When Bi at the S position (Bi(S)) in braggite (PdPt3S4) (1 in 16) is calculated with r2SCAN+SOC (remark: doubtful: it includes the strain energy of another functional's geometry), the substitution energy is 2.73 eV.